Calculated properties

Compound; Space group; System; Functional; Remark; Result
stannite-type Cu2CdSiTe4; -; under biaxial strain of +3% in the (110) plane, other dimensions fixed; PBEsol; -; "energy relative to the unstrained structure 18.55 meV per atom; ⟨σ_∥⟩ (tension positive) 3.393 GPa"
Ag2Ga2SSe3; C2, no. 5; under biaxial strain of +1.6% in the (001) plane, other dimensions fixed; SevenNet-0 (machine-learned potential); -; "energy relative to the unstrained structure 4.019 meV per atom; ⟨σ_∥⟩ (tension positive) 1.576 GPa"
Hf2ZrSiO8; I-42m, no. 121; -; HSE06; -; "mass density 7.903 g/cc; average distance from each atom to its closest neighbor 1.880 angstrom; unit cell dimension a 4.941 angstrom; cell parameter along the c axis 10.40 angstrom; mean bond length between the Si site and its 4 nearest neighbours 1.660 angstrom"
HfNb2TaC4; P2/m, no. 10; -; r2SCAN; -; density of electronic states g(E) within roughly 0.2 eV on either side of the Fermi level 0.326 states/eV per atom
Ta4V3; P6/mmm, no. 191; -; PBEsol+DMFT; -; "largest long-lived d-shell local moment in the paramagnetic state 0.208 μB; maximum instantaneous local moment of a d shell 1.862 μB; quasi-particle mass in units of the bare band mass 1.130"
CaBr2; R-3m; -; rev-vdW-DF2; -; "lowest Γ-point phonon frequency excluding acoustic modes (imaginary reported as negative) 98.92 cm-1; Tr(κ_L)/3 at 300 K 2.855 W/mK; lattice contribution to the thermal conductivity normal to the c axis at 300 K 3.809 W/mK; Tr(κ_L)/3 at 300 K with zero isotopic mass variance 2.876 W/mK"
TiIrPtNi; Pmmm, no. 47; -; r2SCAN; doubtful: the cells may be in different spin or electronic states, so their differences needn't come from the stated change; cell parameter along the c axis 3.910 angstrom
NaMoCl6; R-3, no. 148; -; PBEsol+DMFT; -; calculated band gap 0.0 eV